First-principles data

crystal, symmetry, case, theory, remark, result
magnetite (Fe3O4), Fd-3m, "+1.6% biaxial strain in the (001) plane, other dimensions held", SevenNet-0 (machine-learned potential), -, E_strain 3.774 meV per atom; half-trace of the in-plane stress tensor (compression negative) 3.462 GPa
InGaAl2P4, "R3m, #160", "+1.5% biaxial strain in the (10-10) plane, other dimensions held", PBE+D3, -, E_strain 5.614 meV per atom; half-trace of the in-plane stress tensor (compression negative) 2.603 GPa
silver arsenide, "Pmm2, #25", -2% biaxial strain in the (001) plane, PET-MAD-S 1.6 (machine-learned potential), -, E_strain 4.778 meV per atom; half-trace of the in-plane stress tensor (compression negative) -2.194 GPa
W2S3Se, -, "nanosheet, +1.5% uniaxial strain along a shortest lattice vector", GFN1-xTB (tight binding), -, E_strain 2.247 meV per atom; uniaxial stress (tension positive) 1.562 N/m
14H-SiC, P3m1, -2.4% biaxial strain in the (0001) plane, PET-MAD-S 1.6 (machine-learned potential), -, E_strain 21.75 meV per atom; half-trace of the in-plane stress tensor (compression negative) -14.64 GPa
GaAl7P8, "Pm, #6", -2% uniaxial strain along [010], PET-MAD-S 1.6 (machine-learned potential), -, "E_strain 3.345 meV per atom; σ (uniaxial, tension positive) -2.669 GPa"
Hf2Zr3TiN6, Cm, +1.5% biaxial strain in the (001) plane, PET-MAD-S 1.6 (machine-learned potential), -, E_strain 6.990 meV per atom; half-trace of the in-plane stress tensor (compression negative) 6.327 GPa
YSc2N3, P-3m1, "-2.4% biaxial strain in the (0001) plane, other dimensions held", MACE-MPA-0+D3(BJ) (machine-learned potential), -, E_strain 21.53 meV per atom; half-trace of the in-plane stress tensor (compression negative) -12.31 GPa
Pb2NbTiO6, P4/mmm, +2.4% biaxial strain in the (110) plane, DFT-LDA, doubtful, E_strain 11.87 meV per atom
IrCo, "R-3m, #166", "+1% biaxial strain in the (0001) plane, other dimensions held", MACE-MPA-0 (machine-learned potential), -, E_strain 6.028 meV per atom; half-trace of the in-plane stress tensor (compression negative) 7.175 GPa
SnSiO4, "Cc, #9", +5.4% shear strain between [010] and [001], MACE-MPA-0 (machine-learned potential), -, E_strain 2.988 meV per atom; tangential stress 0.944 GPa
SnSiGe2, R3m, -2% biaxial strain in the (0001) plane, PET-MAD-S 1.6 (machine-learned potential), -, E_strain 8.230 meV per atom; half-trace of the in-plane stress tensor (compression negative) -2.751 GPa
hafnium titanate, "C2/m, #12", +3% uniaxial strain along [010], GGA-PBE, -, "E_strain 8.162 meV per atom; σ (uniaxial, tension positive) 6.764 GPa"
Ti2AgCu, "P4mm, #99", "+1.5% biaxial strain in the (001) plane, other dimensions held", EAM (force field), doubtful: it relaxed to a cell whose proportions differ from the given one's by over 8%, E_strain 4.346 meV per atom; half-trace of the in-plane stress tensor (compression negative) 2.777 GPa
WFeCo2P2, "Pmc21, #26", "-4.5% biaxial strain in the (001) plane, other dimensions held", GGA-PBE, doubtful, E_strain 93.88 meV per atom
BaMg2Bi2, "P-3m1, #164", -1.5% biaxial strain in the (0001) plane, r2SCAN+rVV10, -, E_strain 3.893 meV per atom; half-trace of the in-plane stress tensor (compression negative) -1.251 GPa
BiSbAs2O10, P-1, -1% biaxial strain in the (100) plane, MACE-MPA-0 (machine-learned potential), -, E_strain 1.174 meV per atom; half-trace of the in-plane stress tensor (compression negative) -1.288 GPa
Mg2CdZnO4, "P4/mmm, #123", "+2% uniaxial strain along [110], other dimensions held", GGA-PBE, -, "E_strain 3.146 meV per atom; σ (uniaxial, tension positive) 4.770 GPa"
Zr3TiO8, "I-42m, #121", -1% biaxial strain in the (001) plane, GGA-PBE, -, E_strain 3.385 meV per atom; half-trace of the in-plane stress tensor (compression negative) -4.863 GPa
Ru2RhCo, "Pmm2, #25", "+3% biaxial strain in the (001) plane, other dimensions held", PET-OMat-S (machine-learned potential), -, E_strain 37.92 meV per atom; half-trace of the in-plane stress tensor (compression negative) 14.34 GPa
Fe2Pt3Ni3, "P4mm, #99", +1% biaxial strain in the (001) plane, PET-OMat-S (machine-learned potential), -, E_strain 1.895 meV per atom; half-trace of the in-plane stress tensor (compression negative) 2.224 GPa
Fe4Co3Ni, "Im-3m, #229", +2% uniaxial strain along [111], PET-OMat-S (machine-learned potential), -, "E_strain 3.858 meV per atom; σ (uniaxial, tension positive) 5.241 GPa"
GaAl5P2Sb4, "Cm, #8", +3% uniaxial strain along [010], PET-OMat-S (machine-learned potential), -, "E_strain 5.941 meV per atom; σ (uniaxial, tension positive) 2.345 GPa"
nitratine (sodium nitrate), "R-3c, #167", "+2.4% biaxial strain in the (0001) plane, other dimensions held", PBE+D3, -, E_strain 3.807 meV per atom; half-trace of the in-plane stress tensor (compression negative) 1.850 GPa